DFT results

The point defect v(O) (q = 0) in CrVO4-type iron orthovanadate was studied in r²SCAN, where its change in net magnetic moment per vacancy equals 0.89 Bohr magnetons.
Within r²SCAN, a neutral Zn vacancy in AgZn2InS4 (I-4) is found to have a change in net magnetic moment per vacancy of 0.00 Bohr magnetons.
The point defect V(O) (q = 0) in Ca2 O4 Ti1 (I4/mmm) was studied in r²SCAN, where its change in net magnetic moment per vacancy equals 0.00 Bohr magnetons.
Within r²SCAN, a neutral Ca vacancy in CaPtSn (Pnma) is found to have a change in net magnetic moment per vacancy of 0.00 Bohr magnetons.
Within r²SCAN, the point defect V(Y) (q = 0) in Ag1 Ga1 Y1 (C2/m) is found to have a change in net magnetic moment per vacancy of 0.00 Bohr magnetons.
The point defect V(Se) (q = 0) in rhombohedral dibismuth triselenide was studied in r²SCAN, where its change in net magnetic moment per vacancy equals 0.00 Bohr magnetons.
The point defect V(La) (q = 0) in La1 Pd1 Sb2 (P4/nmm) was studied in r²SCAN, where its change in net magnetic moment per vacancy equals 0.00 Bohr magnetons.
A neutral Te vacancy in ZnTe (P6422) was studied in r2SCAN+rVV10, where its change in net magnetic moment per vacancy equals 0.00 Bohr magnetons.
Within r2SCAN+rVV10, the point defect V(Ga) (q = 0) in Ga2 Sr1 Te4 (Cccm) is found to have a change in net magnetic moment per vacancy of 0.00 Bohr magnetons.
Within r²SCAN, the point defect V(O) (q = 0) in Ga1 La2 O6 Sc1 (P2_1/c) is found to have a change in net magnetic moment per vacancy of 0.00 Bohr magnetons.
A neutral S vacancy in AgIrS2 (R-3m) was studied in r²SCAN, where its change in net magnetic moment per vacancy equals 0.00 Bohr magnetons.
The point defect V(Ta) (q = 0) in scandium orthotantalate (C2/m) was studied in r²SCAN, where its change in net magnetic moment per vacancy equals 1 Bohr magnetons.
The point defect V(In) (q = 0) in Ag1 Cd1 In1 S3 (Cm) was studied in r²SCAN (remark: unsure), where its change in net magnetic moment per vacancy equals 0.00 Bohr magnetons.
A neutral Nb vacancy in monoclinic AlNbO4 (C2/m) was studied in r²SCAN, where its change in net magnetic moment per vacancy equals 1 Bohr magnetons.
The point defect V(S) (q = 0) in Bi2 S5 Sr2 (P-3m1) was studied in r²SCAN, where its change in net magnetic moment per vacancy equals 0.00 Bohr magnetons.
The point defect V(Fe) (q = 0) in iron diboride (Pnma) was studied in r²SCAN, where its change in net magnetic moment per vacancy equals 0.00 Bohr magnetons.
Within r2SCAN+rVV10, a neutral Cu vacancy in AgCuCdSiTeSe3 (P1) is found to have a change in net magnetic moment per vacancy of 0.00 Bohr magnetons.
Within r²SCAN, the point defect V(Pd) (q = 0) in Al4 La3 Pd4 (Immm) is found to have a change in net magnetic moment per vacancy of 0.00 Bohr magnetons.
Within LDA, the point defect V(Hf) (q = 0) in Hf5 Rh1 Sb2 (I4/mcm) is found to have a change in net magnetic moment per vacancy of 0.00 Bohr magnetons.
The point defect V(O) (q = 0) in ordered Hg0.25Zn0.75O (Pm) was studied in r²SCAN, where its change in net magnetic moment per vacancy equals 0.00 Bohr magnetons.
The point defect V(N) (q = 0) in N8 Sc5 Ti3 (R-3m) was studied in r²SCAN, where its change in net magnetic moment per vacancy equals 0.00 Bohr magnetons.
Within r²SCAN, the point defect V(Zn) (q = 0) in Ca2 Hg1 S4 Zn1 (I-42m) is found to have a change in net magnetic moment per vacancy of 0.00 Bohr magnetons.
A neutral La vacancy in La3Te4 (I-43d) was studied in r2SCAN+rVV10, where its change in net magnetic moment per vacancy equals 0.00 Bohr magnetons.
A neutral Se vacancy in Cd3BeSe4 (I-42m) was studied in r2SCAN+rVV10, where its change in net magnetic moment per vacancy equals 0.00 Bohr magnetons.
Within r2SCAN+rVV10, the point defect V(Cu) (q = 0) in Be1 Cu2 Si1 Te4 (I-42m) is found to have a change in net magnetic moment per vacancy of 0.00 Bohr magnetons.
The point defect V(O) (q = 0) in O6 Re1 Sr2 Zn1 (I4/m) was studied in r²SCAN, where its change in net magnetic moment per vacancy equals 2 Bohr magnetons.
Within r²SCAN, the point defect V(N) (q = 0) in Cu1 Hf4 N2 (Cmcm) is found to have a change in net magnetic moment per vacancy of 0.00 Bohr magnetons.
Within r²SCAN, the point defect V(Sn) (q = 0) in Au1 Rb1 Sn3 (I4mm) is found to have a change in net magnetic moment per vacancy of 0.00 Bohr magnetons.
Within r2SCAN+rVV10, the point defect V(O) (q = 0) in pyroxene-type BiGaO3 is found to have a change in net magnetic moment per vacancy of 0.00 Bohr magnetons.
The point defect V(N) (q = 0) in Mn3 N8 Sr8 (C2/m) was studied in r²SCAN, where its change in net magnetic moment per vacancy equals -0.88 Bohr magnetons.
Within r²SCAN, a neutral N vacancy in InTi3N2 (P63/mmc) is found to have a change in net magnetic moment per vacancy of 0.00 Bohr magnetons.
The point defect V(Ag) (q = 0) in Ag2 Ba1 Ge1 S4 (I-42m) was studied in r²SCAN, where its change in net magnetic moment per vacancy equals 0.00 Bohr magnetons.